Cd2SSe (R3m) (-1.5% biaxial strain in the (0001) plane) was studied in PET-OMat-S (machine-learned potential), where its energy relative to the unstrained structure equals 3.413 meV/atom and its average in-plane stress (tensile positive) equals -1.319 GPa.

Within GFN1-xTB (tight binding), cubic HfIn$_{3}$N$_{4}$ (Pm$\bar{3}$m) (under biaxial strain of +1.6% in the (110) plane, other dimensions fixed) is found to have an energy relative to the unstrained structure of 6.551 meV/atom and an average in-plane stress (tensile positive) of 4.242 GPa.

tungstenite (tungsten disulfide) (P6$_{3}$/mmc) (under +3.6% shear between [0001] and [11$\bar{2}$0]) was studied in PET-OMAD-S+D3(BJ) (machine-learned potential), where its energy relative to the unstrained structure equals 1.727 meV/atom and its shear stress component equals 0.866 GPa.

MgNiTh2N4 (Pmm2) (+1.5% shear strain between [001] and [100]) was studied in HSE12s, where its energy relative to the unstrained structure equals 0.179 meV/atom and its shear stress component equals 0.266 GPa.

Y2PdAg (P4/mmm) (-1% biaxial strain in the (110) plane) was studied in HSE06 hybrid DFT, where its energy relative to the unstrained structure equals 2.049 meV/atom and its average in-plane stress (tensile positive) equals -1.389 GPa.

Within GFN1-xTB (tight binding), B2PAs (P-4m2) (+4.5% shear strain between [100] and [001]) is found to have an energy relative to the unstrained structure of 12.29 meV/atom and a shear stress component of 6.983 GPa.

Rb2Sc2F4Br3Cl (I4mm) (-4.5% biaxial strain in the (001) plane) was studied in r2SCAN meta-GGA, where its energy relative to the unstrained structure equals 46.47 meV/atom and its average in-plane stress (tensile positive) equals -7.279 GPa.

Within GAM, rhombohedral Ga$_{3}$AlAs$_{2}$Sb$_{2}$ (R3m) (+2% uniaxial deformation along [1$\bar{1}$00], cell otherwise fixed) is found to have an energy relative to the unstrained structure of 2.616 meV/atom and a uniaxial stress (tension positive) of 1.681 GPa.

tetragonal Fr$_{2}$AsCl$_{5}$ (I4mm) (under biaxial strain of +1.5% in the (001) plane, other dimensions fixed) was studied in GGA-PBEsol, where its energy relative to the unstrained structure equals 1.070 meV/atom and its average in-plane stress (tensile positive) equals 0.292 GPa.

Within rev-vdW-DF2, orthorhombic tin monosulfide (Cmc2$_{1}$) (biaxially strained by -1.5% in the (001) plane) is found to have an energy relative to the unstrained structure of 2.154 meV/atom and an average in-plane stress (tensile positive) of -0.913 GPa.

LiAg3I4 (I-42m) (+1% biaxial strain in the (001) plane) was studied in PET-OMAD-S (machine-learned potential), where its energy relative to the unstrained structure equals 0.305 meV/atom and its average in-plane stress (tensile positive) equals 0.143 GPa.

tetragonal Pb$_{2}$Fe$_{2}$OS$_{2}$F$_{2}$ (I4/mmm) (biaxially strained by -3% in the (001) plane) was studied in PET-OMat-S (machine-learned potential), where its energy relative to the unstrained structure equals 17.61 meV/atom and its average in-plane stress (tensile positive) equals -5.573 GPa.

Within PET-OMat-S (machine-learned potential), rocksalt zirconium nitride (Fm$\bar{3}$m) (+2.4% uniaxial deformation along [001], cell otherwise fixed) is found to have an energy relative to the unstrained structure of 9.411 meV/atom and a uniaxial stress (tension positive) of 9.904 GPa.

Within GGA-PBEsol, orthorhombic CdPb$_{2}$S$_{3}$ (Immm) (biaxially strained by -1.6% in the (001) plane) is found to have an energy relative to the unstrained structure of 4.437 meV/atom and an average in-plane stress (tensile positive) of -1.908 GPa.

Within GGA-PBEsol, tetragonal platinum(II) sulfide (P4$_{2}$/m) (-3% axial strain in the [110] direction) is found to have an energy relative to the unstrained structure of 6.808 meV/atom and a uniaxial stress (tension positive) of -4.240 GPa.

monoclinic Pt$_{2}$AgAu (P2/m) (biaxially strained by +1% in the (001) plane) was studied in EAM (force field), where its energy relative to the unstrained structure equals 2.465 meV/atom and its average in-plane stress (tensile positive) equals 2.467 GPa.

Within PET-OMat-S (machine-learned potential), cubic LiMoOsAl (F$\bar{4}$3m) (biaxially strained by -1.2% in the (001) plane) is found to have an energy relative to the unstrained structure of 3.157 meV/atom and an average in-plane stress (tensile positive) of -3.005 GPa.

Within GFN1-xTB (tight binding), Ga2AlP3 (I-4m2) (+2% biaxial strain in the (001) plane) is found to have an energy relative to the unstrained structure of 5.449 meV/atom and an average in-plane stress (tensile positive) of 1.931 GPa.

Within GGA-PBEsol, Cu3PS4 (Pmn21) (-0.8% biaxial strain in the (001) plane) is found to have an energy relative to the unstrained structure of 1.206 meV/atom and an average in-plane stress (tensile positive) of -1.453 GPa.

Within SevenNet-0 (machine-learned potential), tetragonal ZrNbN$_{2}$ (P4/mmm) (under +2.25% shear between [110] and [001]) is found to have an energy relative to the unstrained structure of 0.632 meV/atom and a shear stress component of 0.772 GPa.

Within DFT-LDA, monoclinic Ge$_{2}$STe (Cm) (biaxially strained by -1% in the (001) plane) is found to have an energy relative to the unstrained structure of 1.174 meV/atom and an average in-plane stress (tensile positive) of -0.856 GPa.

Within r2SCAN meta-GGA, BaCu2GeSe4 (I222) (+1.5% biaxial strain in the (001) plane, other dimensions held) is found to have an energy relative to the unstrained structure of 3.075 meV/atom and an average in-plane stress (tensile positive) of 1.214 GPa.

tetragonal ZrTiPt$_{2}$Si$_{2}$ (P$\bar{4}$m2) (biaxially strained by -4.5% in the (001) plane) was studied in r2SCAN meta-GGA, where its energy relative to the unstrained structure equals 55.52 meV/atom and its average in-plane stress (tensile positive) equals -11.11 GPa.

orthorhombic Sr$_{2}$Ru$_{4}$Si$_{2}$AsP (Amm2) (-3% axial strain in the [010] direction) was studied in AM05 (remark: doubtful), where its energy relative to the unstrained structure equals 13.27 meV/atom.